Calculated properties

crystal & system & theory & remark & result \\
\hline
V_O near the a-Al$_2$O$_3$/1L-WSe$_2$ interface & z = 3.8 Å into a-Al$_2$O$_3$ (z = 0 at interface 2), bonding neighbors: 3 Al & HSE06+D3(BJ) & one site in one model; a metastable level; a nearby site is lower; a lower state of another sort isn't counted; this method missed its lab check & ε$_{vert}$(0 → +1) − E$_{VBM}$(monolayer WSe$_2$) -0.21 eV; ionic relaxation energy in charge state +1 after a vertical transition from charge state 0 1.55 eV; configuration coordinate displacement ΔQ for the +1/0 transition 3.9 amu^½ Å \\
gallium zinc oxide (amorphous, 1 Ga per 1 Zn) & Ga atom (bonded to 4 O at 1.81 to 1.90 Å) (the 2nd highest in coupling of 3 such), sample 3, generated by quenching, no defect introduced & r2SCAN & such values missed their lab check; a learned potential made the glass; the sign means little, as η is near 1 & ⁷¹Ga NMR quadrupolar coupling parameter C_Q 15.6 MHz; quadrupolar asymmetry parameter η$_Q$ 0.97 \\
surface reaction H$_2$O_ads + Cl_ads → HCl_ads + OH_ads on Al-terminated NiAl(100) & - & rev-vdW-DF2 & this method missed its lab check; freeing the products takes more than this barrier; a lower minimum lies just before the saddle; no saddle, and the path may rise further; a reactant or product has no intact minimum & top of the proposed energy profile, referenced to the individually adsorbed reactants 0.80 eV \\
α-cristobalite SiO2(101) with 4.9 single silanols per nm² & band of the O-H stretch of hydrogen-bonded OH bonded to Hf and Si (one mode per cell) at the reacting site before the step O-HfCl3* + MeOH → O-HfCl2(OMe)* + HCl (earlier: HfCl4 binds at O-H and loses Cl as HCl), 1.6 nm² cell & rev-vdW-DF2 & - & average length of the stretching bonds 0.990 Å \\
H$_3$PO$_4$-induced splitting of Si(OSiH$_3$)F$_2$-OSiH$_3$ (SiO$_2$ model cluster) at its Si–O bond under aqueous conditions & associative pathway, 4 additional explicit waters, etchant concentration 1 mol/L & r2SCAN-D4/SMD//B3LYP-D4 & this method missed its lab check & G(reactant complex) − G(separated reactants) at 25 °C 27.0 kJ mol⁻¹; Gibbs free energy change at 25 °C from the separated reactants to transition state 1 (Si-O bond-forming step) 44.7 kJ mol⁻¹; G(first intermediate, adduct) − G(separated reactants) at 25 °C 24.5 kJ mol⁻¹; relative free energy at 25 °C of the adduct formed as the second intermediate, with the sum of the isolated reactants set to zero 42.7 kJ mol⁻¹; ΔG(TS3, Si–O cleavage) vs. separated reactants at 25 °C 52.2 kJ mol⁻¹; ΔG$_{PC}$ relative to isolated reactants (T = 25 °C) 42.0 kJ mol⁻¹ \\
indium gallium oxide (amorphous, 2 In per 1 Ga) & In atom (neighbours O at 2.12, 2.14, 2.17, 2.23, 2.23 and 2.43 Å; nearest metal Ga at 3.13 Å; 4.7 Å from the defect) at an O vacancy (charge +1; the missing O was bonded to 2 In and 1 Ga; nearest metals Ga at 1.8 Å, In at 2.1 Å, In at 2.3 Å, In at 3.2 Å and Ga at 3.3 Å) & LAK on r2SCAN geometries & a learned potential made the glass; the structure isn't a minimum in HSE06; it may ionize in a larger cell; this form is never the stable one in HSE06 & local s spin magnetization inside the PAW sphere 0.005 electrons; p-electron spin moment of the atom within its PAW sphere 0.001 electrons; d-orbital spin population in the atom's PAW sphere 0.000 electrons \\
diamond-cubic Ge & boron–vacancy pair (V$_{\mathrm{Ge}}$–B$_{\mathrm{Ge}}$), total magnetization (μB): 1 for q = -2, 0 for q = -3 & HSE06 & the pair isn't bound at some charges; less sure for a partly filled level; depends on the cell's size; such values missed their lab check & emission FWHM at 0 K for electron capture in charge state -2 0.07 eV; full width at half maximum of the emission band at 0 K for hole capture at charge -3 0.06 eV \\
indium zinc oxide (amorphous, 2 In per 1 Zn) & In atom (bonded to 6 O at 2.07 to 2.44 Å), sample 3, generated by quenching, no defect introduced & HSE06 on r2SCAN geometries & such values missed their lab check, which had only other elements; a learned potential made the glass & nuclear quadrupole interaction constant C_Q(¹¹⁵In) -189 MHz \\